DFT results

r²SCAN predicts that Bi3Pt4La4Sb [Imm2, orthorhombic] has a formation energy of -1.13 eV/atom.

PET-MAD-S 1.6 (machine-learned potential) gives AlIrHfMg [F-43m, cubic] a formation energy of -0.60 eV/atom.

GGA-PBEsol gives anti-CdCl2-type yttrium hypocarbide a formation energy of -0.33 eV/atom.

PET-OMat-S (machine-learned potential) gives Li2Sr2PAs [P-6m2] a formation energy of -1.01 eV/atom.

LDA gives SnTi2S6 [C2/m] (remark: doubtful: it includes the strain energy of another functional's geometry) a formation energy of -1.08 eV/atom.

GGA-PBEsol gives Rh3MgB [Pm-3m, cubic] a formation energy of -0.38 eV/atom.

LDA gives ScAgS2 [C2] (remark: doubtful: it includes the strain energy of another functional's geometry) a formation energy of -1.31 eV/atom.

AM05 gives Sn4PbSeTe4 [I4mm, tetragonal] a formation energy of -0.31 eV/atom.

PET-OMat-S (machine-learned potential) predicts that Pb4SSe2Te [Pmm2, orthorhombic] has a formation energy of -0.50 eV/atom.

r²SCAN predicts that Zn3BaO4 [Cmmm, orthorhombic] has a formation energy of -1.70 eV/atom.

MACE-MPA-0 (machine-learned potential) gives MnPd7 [Fm-3m] (remark: not the ground state) a formation energy of -0.15 eV/atom.

rVV10 gives TeSeO4 [Pmc21] a formation energy of -0.93 eV/atom.

r2SCAN+D3(BJ) gives K4Se3S [P3m1, trigonal] a formation energy of -1.14 eV/atom.

HSE predicts that Cd2SeTe [P3m1, trigonal] has a formation energy of -0.65 eV/atom.

In experiments on NbSi2 (P6222), the formation enthalpy is -32.1 kcal/mol (298 K). r2SCAN+rVV10 predicts that C40 niobium disilicide [P6_222, hexagonal] has a formation energy of -0.56 eV/atom.

GGA-PBEsol gives Pt3Ir6ZrHf2 [C2/m, monoclinic] a formation energy of -0.86 eV/atom.

MACE-MPA-0 (machine-learned potential) predicts that YLa2Ag [P4mm, tetragonal] has a formation energy of -0.14 eV/atom.

OFR2 gives SnAg4Sb [P4/mmm, tetragonal] a formation energy of 0.08 eV/atom.

In the lab, BaF2 (Fm-3m) shows a formation enthalpy of -1209 kJ/mol (298 K). r²SCAN gives BaF2 [P-62m] a formation energy of -4.16 eV/atom.

GGA-PBEsol predicts that YMgAl [P-62m] has a formation energy of -0.18 eV/atom.

RPA@r2SCAN gives MoWNb2 [Fm-3m, cubic] a formation energy of -0.08 eV/atom.

GGA-PBEsol predicts that GaEr2La [P4/mmm, tetragonal] (remark: doubtful) has a formation energy of -0.35 eV/atom.

LDA predicts that Sc2SbSe [R3m, rhombohedral] has a formation energy of -1.31 eV/atom.

r²SCAN gives InAuZr [Cmcm, orthorhombic] a formation energy of -0.50 eV/atom.